formula; space group; system; method; result
TaInSr2O6; I4/m, #87; (110) facet; r²SCAN; ΔE_ads(CO) at a metal/metalloid cation site -0.50 eV
WCrBa2O6; I4/mmm, #139; (100) facet, on: cation, u: W 6; r2SCAN+U with 6 eV on W; ΔE_ads(CO) at a metal/metalloid cation site -1.24 eV
V2Lu2O7; P-1, #2; (01-1) facet, on: cation; r2SCAN+U; ΔE_ads(CO) at a metal/metalloid cation site -1.17 eV
BiLaCaSrO6; Pc, #7; (010) facet; r²SCAN; ΔE_ads(CO) at a metal/metalloid cation site -0.35 eV
FeLaTeO6; P-31c, #163; (0001) facet, on: cation; r2SCAN+U; ΔE_ads(CO) at a metal/metalloid cation site -0.41 eV
ilmenite-type TiZnO3; -; (01-12) facet, on: cation; r²SCAN; ΔE_ads(CO) at a metal/metalloid cation site -0.47 eV
MgAs2O6; P-31m; (10-11) surface, on: cation; r²SCAN; "ΔE_ads(CO) at a metal/metalloid cation site -0.51 eV; ΔE_ads(H2O) at a metal/metalloid cation site -1.28 eV; E_ads(CO) − E_ads(H2O) on a metal or metalloid ion 0.77 eV"
NiFe2O4; P4122; (001) surface, on: cation; r2SCAN+U; "ΔE_ads(CO) at a metal/metalloid cation site -0.76 eV; ΔE_ads(H2O) at a metal/metalloid cation site -0.70 eV"
Mo2MgO4; Fd-3m, #227; (111) facet; r2SCAN+U; ΔE_ads(CO) at a metal/metalloid cation site -1.36 eV
TaGaSr2O6; I4/m, #87; (001) facet; r²SCAN; ΔE_ads(CO) at a metal/metalloid cation site -0.57 eV
VTi2O4; Fdd2, #43; (010) facet, on: cation, u: V 3; r2SCAN+U with 3 eV on V; "ΔE_ads(CO) at a metal/metalloid cation site -1.08 eV; ΔE_ads(H2O) at a metal/metalloid cation site -1.17 eV; E_ads(CO) − E_ads(H2O) on a metal or metalloid ion 0.09 eV"